Simulation summary

TiTaMo (Cm, #8) was studied in DFT (r2SCAN), where its CIELAB lightness L* equals 78, its a* equals 2, its CIELAB b* (+ yellow, − blue) equals 1 and its CIELAB chroma C* equals 3. Rb4BiNp3Te8 (R-3m, #166) was studied in r2SCAN+rVV10, where its me* (DOS) equals 0.96 m0, its CB effective density of states at 300 K equals 2.4e+19 cm^-3, its energy of the next same-spin conduction band above the lowest conduction band equals 0.02 eV, its energy offset to the CBM of the other spin channel equals 0.03 eV, its valence-band hole effective mass equals 0.78 m0 and its density of states effective mass of holes equals 1.0 m0. Within DFT (r2SCAN), colusite Cu13CrGe3S16 (remark: metallic, and in good metals electrons carry most of the heat) is found to have a B/G of 2.30, a vl of 5.35 km s⁻¹, a transverse wave speed cT of 2.81 km s⁻¹, an average acoustic velocity of 3.14 km s⁻¹, a Debye temperature (ΘD) of 360 K and a minimum phonon thermal conductivity of 0.90 W m⁻¹ K⁻¹. HgSb4Se7 (P-3m1, #164) was studied in r2SCAN+rVV10, where its me* equals 0.14 m0. Fe2RhPd (P4/mmm, #123) was studied in DFT (r2SCAN) (remark: metallic, and in good metals electrons carry most of the heat), where its B/G equals 2.64, its vl equals 5.40 km s⁻¹, its transverse wave speed cT equals 2.71 km s⁻¹, its average acoustic velocity equals 3.04 km s⁻¹, its Debye temperature (ΘD) equals 378 K and its minimum phonon thermal conductivity equals 1.1 W m⁻¹ K⁻¹. Within r2SCAN+rVV10, Ba3In2As4 (Pnnm, #58) is found to have a stiffness coefficient c11 of 40.9 GPa, a stiffness coefficient c12 of 28.5 GPa, a stiffness coefficient c13 of 27.1 GPa, a stiffness coefficient c22 of 80.2 GPa, a stiffness coefficient c23 of 32.8 GPa and a stiffness coefficient c33 of 82.9 GPa. Within r2SCAN shifted to the HSE06 gap, ordered Sn0.5Si0.5F3 (Fm-3m, #225) is found to have a direct optical absorption onset E_onset at 10 μm⁻¹ of 6.44 eV, a coefficient of direct absorption for 589 nm light of 0.00 per μm and an ideal solar cell efficiency for a 0.5 μm thick absorber with direct absorption only of 0.0 %. K4ReN3 (C2/c, #15) was studied in DFT (r2SCAN), where its average Bader volume of K equals 22.1 Å³, its average Bader volume of Re equals 24.8 Å³ and its average Bader volume of N equals 22.5 Å³. Within DFT (r2SCAN), Ca3Ge4 (P63/m, #176) is found to have a Ge 4s orbital occupancy per atom of 1.5, an occupied Ge 4s band center relative to the valence band maximum of -8.20 eV, a Ge 4p orbital occupancy per atom of 3.4 and an occupied Ge 4p band center relative to the valence band maximum of -2.28 eV. Within r2SCAN+U shifted to the HSE06 gap, ZnNi3O7 (R-3) is found to have an index of refraction at 589 nm for light polarized perpendicular to the c-axis of 3.33 and a c-axis refractive index at 589 nm of 2.72. Within DFT (r2SCAN), CoRhAs2 (P21/m) is found to have a shear modulus G of 78.2 GPa, a Young's modulus of 202 GPa, a Poisson ratio (ν) of 0.29, a D_calc of 8.93 g/cm^3, a modulus of hydrostatic compression of 162 GPa and a universal anisotropy of 0.17. Within r2SCAN+U, K5Np3O12 (P-62m, #189) is found to have an average Bader volume of K of 18.8 Å³, an average Bader volume of Np of 14.8 Å³ and an average Bader volume of O of 16.2 Å³. Within r2SCAN+rVV10, C2H9N9O (P-1, #2) is found to have a me* (DOS) of 11 m0, a CB effective density of states at 300 K of 8.8e+20 cm^-3, an energy separation to the next conduction band of 0.08 eV, a valence-band hole effective mass of 20 m0, a density of states effective mass of holes of 18 m0 and a Nv at 300 K of 2e+21 cm^-3. Ba2Cu5Zn12 (R-3m, #166) was studied in DFT (r2SCAN), where its g(EF) equals 0.31 per eV per atom. Hf2ZrPd4As4 (Pm, #6) was studied in DFT (r2SCAN), where its NN Pd–As separation equals 2.46 Å, its NN Zr–As separation equals 2.65 Å and its NN Hf–As separation equals 2.74 Å. Within r2SCAN+rVV10, C30H24CdN4O8 (P-1, #2) is found to have a N 2p orbital occupancy per atom of 3.7, an occupied N 2p band center relative to the valence band maximum of -5.32 eV, a H 1s orbital occupancy per atom of 0.6, an occupied H 1s band center relative to the valence band maximum of -6.06 eV, a Cd 4d orbital occupancy per atom of 10 and an occupied Cd 4d band center relative to the valence band maximum of -6.17 eV. ZnNiMnO4 (P4122, #91) was studied in r2SCAN+U, where its formation energy relative to the convex hull equals 0.0 meV atom⁻¹ and its D_calc equals 5.69 g/cm^3. Within DFT (r2SCAN), AgAu5Zn2 (Immm, #71) is found to have a Re εr at 633 nm wavelength of -16 and an imaginary relative permittivity (2nk) at 633 nm of 11. Within r2SCAN+U, Ni2CrTi3(PO4)6 (R3, #146) is found to have a volume dependence of the magnetic moment, ∂ln m/∂ln V of 0.05 and a modulus of hydrostatic compression of 144 GPa. Sr6In2P (P21/c, #14) was studied in DFT (r2SCAN), where its m(In) equals -0.06 Bohr magnetons. SrMgPt (Pnma, #62) was studied in DFT (r2SCAN), where its D(EF) with spin-orbit interaction equals 0.31 per eV per atom. Within r2SCAN+rVV10, TbInSnCl6 (P312, #149) is found to have an effective mass of conduction electrons within the a–b plane of 2.0 m0 and an electron mass parallel to the c-axis of 1.4 m0. Within DFT (r2SCAN), Ca2Au6Al3 (R-3c, #167) is found to have an average Bader volume of Ca of 13.9 Å³, an average Bader volume of Au of 27.4 Å³ and an average Bader volume of Al of 8.0 Å³. Cs2Al2Si3S10 (Fdd2, #43) was studied in r2SCAN+rVV10, where its average Bader volume of Cs equals 38.6 Å³, its average Bader volume of Al equals 5.3 Å³, its average Bader volume of Si equals 5.8 Å³ and its average Bader volume of S equals 33.6 Å³.